compound, space group, system, theory, remark, result
Mg5In, R32, "(10-10) surface, 4.7 Å film", r2SCAN, -, mean nearest-neighbor separation 3.076 Å; height difference between the highest and lowest nuclei in the film 3.187 Å; shortest interatomic contact 3.052 Å
α-MoB2, P6/mmm, "substitutional Pd impurity at the Mo site (Pd_{Mo}), 12.5% Pd doping", rMS-RPBEl, -, density of electronic states g(E) within roughly 0.4 eV on either side of the Fermi level 0.411 states/eV per atom
AlRu4Ta2Ti, R-3m, "(11-20) surface, 6.5-Å-thick slab", r2SCAN, -, surface energy per unit area 2.69 J/m²
TiCrAgS4, I212121, "neutral Ag antisite on the Cr site (Ag_{Cr}), calculated in a cell of 28 atoms", r2SCAN, "doubtful: the moment doesn't fit the electron count, so bands are partly filled on this k-mesh", total magnetic moment per cell 8.513 Bohr magnetons; largest on-site spin moment 2.885 Bohr magnetons
SnTaSe2, P-6m2, "(11-20) surface, 5.1-Å-thick slab", MACE-MPA-0 (machine-learned potential), -, surface energy per unit area 0.73 J/m²
HgRb2O2, I4/mmm, "(110) surface, 5.8-Å-thick slab", r²SCAN+D4, -, computed minimum direct band gap 2.604 eV
ordered PbSe0.5Te0.5, Pm, "substitutional Sb impurity at the Te site (Sb_{Te}) (site 3 of 3), 1 of 6 replaced", HSE06, -, energy of substitution 1.56 eV
Hf4ZrS9Te, P3m1, "neutral Hf vacancy (site 1 of 4), 45-atom cell, from the pure elements", r²SCAN+rVV10+SOC, doubtful: it includes the strain energy of another functional's geometry, formation enthalpy 4.75 eV